crystal, symmetry, theory, result
Bi3Ni18AsS16, #139, r2SCAN, Re(ε) at 633 nm -1.6; imaginary part of the dielectric function at 633 nm 23
La3ScO, #221, r2SCAN+rVV10, second-order elastic constant C11 95.2 GPa; second-order elastic constant C12 41.7 GPa; second-order elastic constant C44 35.5 GPa
K3Ni2Cl7, #139, HSE06, theoretical electronic band gap 3.9 eV
Hf3AlB4, Pmmm, r2SCAN, ΔH_f -0.8 eV per atom
LaAu2Al3, #12, r2SCAN, modulus of rigidity 50.2 GPa; Young's modulus of elasticity 130 GPa; Poisson ratio (ν) 0.29; ρ 8.48 g cm⁻³; inverse volume compressibility 103 GPa; universal anisotropy 0.20
CsBi, #14, r2SCAN+rVV10, b-axis electron effective mass 0.24 m_e; m_e* at 8° from c 0.93 m_e; conduction-band effective mass 8° off the bc-plane normal 3.5 m_e
Sc3PdO, #63, r2SCAN, ΔH_f -1.7 eV per atom
Rb2PaI2Cl4, I4/mmm, r2SCAN+rVV10 shifted to the HSE06 gap, ordinary refractive index at 589 nm 1.74; c-axis refractive index at 589 nm 1.79
Zr2AlGe, #11, r2SCAN, reflectance at 450 nm 46 %; reflectance at 550 nm 47 %; reflectance at 633 nm 47 %; reflectance at 650 nm 47 %
C10H8BrN, #14, r2SCAN+rVV10, cell volume per atom 10 Å^3/atom
In9Sn2Bi, #123, r2SCAN, unscreened Drude plasma energy 8.24 eV; lowest unscreened intraband plasma energy over electric-field directions 8.07 eV; first (lowest) plasmon energy 11.34 eV; quasi-static Q_LSPR (−ε_1/ε_2) at 633 nm 1.4; α_s (opaque sample) 13 %; T_lum (film thickness 10 nm) 14 %
La3Mg2Au3Sn, #38, r2SCAN, density of states at the Fermi level 0.54 per eV per atom
double perovskite Sm2MgIrO6, -, r2SCAN, bulk modulus divided by modulus of rigidity 2.54; longitudinal sound velocity 5.65 km s⁻¹; S-wave velocity V_S 2.87 km s⁻¹; mean sound velocity v_m 3.22 km s⁻¹; Debye temperature 420 K; minimum lattice contribution to the thermal conductivity 1.2 W/(m K)
Sr3Au2Al4, #12, r2SCAN, ⟨q_Bader⟩(Sr) 1.35 e; ⟨q_Bader⟩(Au) -2.68 e; ⟨q_Bader⟩(Al) 0.33 e
Fr2GeS3, C2/m, r2SCAN with spin–orbit coupling, valence-band spin splitting 0.00 meV; α (VB spin splitting) 0.00 eV Å; conduction-band spin splitting Δ_c 0.00 meV; coefficient α of the linear-in-k spin splitting in the conduction band 0.00 eV Å
ScGeMoO6, #102, r2SCAN+U, Sc 3d orbital occupancy per atom 1.1; barycentre of the filled part of the Sc 3d band referenced to the valence band edge E_v -3.45 eV; Ge 4s orbital occupancy per atom 0.6; barycentre of the filled part of the Ge 4s band referenced to the valence band edge E_v -8.08 eV; Ge 4p orbital occupancy per atom 0.9; barycentre of the filled part of the Ge 4p band referenced to the valence band edge E_v -5.30 eV
ordered In0.125Ga0.875N, #8, r2SCAN, m*_DOS (electrons) 0.17 m_e; effective conduction band density of states (300 K) 1.7e+18 per cm³; energy offset of the second conduction band from the first 2.46 eV; effective mass of a hole (m*_h) 1.6 m_e; hole density-of-states effective mass 2.4 m_e; effective density of states in the valence band at 300 K 9.3e+19 per cm³
GdNi2Sn2, #129, r2SCAN, cell volume per atom 19 Å^3/atom
skutterudite Co2Ge3S3, R-3, r2SCAN shifted to the HSE06 gap, ordinary refractive index at 589 nm 4.64; c-axis refractive index at 589 nm 4.72
Y5Fe2Ag, I4/mcm, r2SCAN, modulus of rigidity 17.2 GPa; Young's modulus of elasticity 46.7 GPa; Poisson ratio (ν) 0.36; ρ 5.45 g cm⁻³; inverse volume compressibility 54.2 GPa; universal anisotropy 0.25
Mg4Pt3Au, R-3m, r2SCAN, "color coordinate L* 89; CIELAB a* (+ red, − green) -4; CIE 1976 b* coordinate 5; C* 6"
Mg2TaNb2O8, #2, r2SCAN, cell volume per atom 11 Å^3/atom
TiV4Cr, #11, r2SCAN, saturation magnetic polarisation J_s 0.014 T; spin polarisation P(E_F) 8 %
rubidium strontium orthophosphate, #62, r2SCAN, Rb 4p orbital occupancy per atom 6.0; barycentre of the filled part of the Rb 4p band referenced to the valence band edge E_v -8.56 eV; P 3p orbital occupancy per atom 1.1; barycentre of the filled part of the P 3p band referenced to the valence band edge E_v -4.48 eV; O 2p orbital occupancy per atom 5.1; barycentre of the filled part of the O 2p band referenced to the valence band edge E_v -2.17 eV
Zr2(PO4)2(SO4), Cc, r2SCAN shifted to the HSE06 gap, absorption threshold for vertical transitions at α = 1 μm⁻¹ 6.23 eV; theoretical optical absorption onset relative to E_g 0.06 eV; absorption threshold for vertical transitions at α = 10 μm⁻¹ 6.48 eV; optical absorption coefficient for vertical transitions at a wavelength of 589 nm 0.00 per μm; ideal solar cell efficiency for a 0.5 μm thick absorber with direct absorption only 0.0 %
Cs2Bi8Se13, P21/m, r2SCAN+rVV10, hull distance 2 meV per atom; E_coh per atom 3.11 eV per atom; ρ 6.87 g cm⁻³; formation energy with SOC -0.538 eV per atom
BaNi6Al12, #166, r2SCAN, shortest Ni–Al bond length 2.36 Å; shortest Ba–Al bond length 3.35 Å
Rh2MnIn, Fm-3m, r2SCAN, ⟨q_Bader⟩(Rh) -0.74 e; ⟨q_Bader⟩(Mn) 0.85 e; ⟨q_Bader⟩(In) 0.64 e
Ca2Pt6GeAs, Pmmn, r2SCAN, ΔH_f -0.8 eV per atom
NiAuGa, #63, r2SCAN, product of resistivity and electron mean free path along the least favourable axis 15.4 ×10⁻¹⁶ Ω m²
C16H36Ag2N4O5, #5, r2SCAN+rVV10, hull distance 95 meV per atom; E_coh per atom 4.25 eV per atom; ρ 1.80 g cm⁻³
Ta3NbAu, #2, r2SCAN, theoretical electronic band gap E_g with SOC included 0.00 eV